Computed values

* Al3As2N [P3m1, No. 156]: GGA-PBE E_f -0.4 eV per atom
* hexagonal InNi2 [P63/mmc, No. 194]: GGA-PBEsol (remark: doubtful: it includes the strain energy of another functional's geometry) E_f 0.0 eV per atom
* InGaBi2 [P4/mmm]: GGA-PBE E_f 0.1 eV per atom
* AuNi2Sn [Ama2, No. 40]: GGA-PBE (remark: doubtful: it includes the strain energy of another functional's geometry) E_f 0.0 eV per atom
* CoNiGeSi [Pmn21]: LDA E_f -0.5 eV per atom
* Sn2GeSiO8 [Pmmm]: GGA-PBEsol E_f -1.9 eV per atom
* ordered KTa0.5Nb0.5S3 [Pmm2, No. 25]: GGA-PBE E_f -1.0 eV per atom
* Ga6InN7 [R-3m, No. 166]: PET-OMat-S (machine-learned potential) E_f 0.0 eV per atom
* H8K2SiZn [P3m1, No. 156]: r2SCAN+D3(BJ) E_f -0.1 eV per atom
* ordered InGa0.5Al0.5O3 [R3, No. 146]: r²SCAN (remark: doubtful: it includes the strain energy of another functional's geometry) E_f -2.2 eV per atom
* FeLi2P2Te6 [P312, No. 149]: PET-OMat-S (machine-learned potential) E_f -0.2 eV per atom
* cubic perovskite O3PbTi, started as Pm-3m: LAK (remark: doubtful: it includes the strain energy of another functional's geometry) E_f -2.6 eV per atom; vs lab value: O3PbTi (macedonite, P4mm): formation enthalpy -1198.7 kJ/mol (298.15 K)
* AuCuIn4Sn4 [C2, No. 5]: PET-OMat-S (machine-learned potential) E_f -0.1 eV per atom
* YScInN3 [Cmmm]: rSCAN (remark: doubtful: it includes the strain energy of another functional's geometry) E_f -1.3 eV per atom
* ordered InP0.125As0.875 [Pm, No. 6]: PET-OMAD-S (machine-learned potential) E_f -0.2 eV per atom
* Ba2F2Mn2OSe2 [I4/mmm, No. 139], spins ferromagnetic: r²SCAN (remark: doubtful: it includes the strain energy of another functional's geometry) E_f -2.6 eV per atom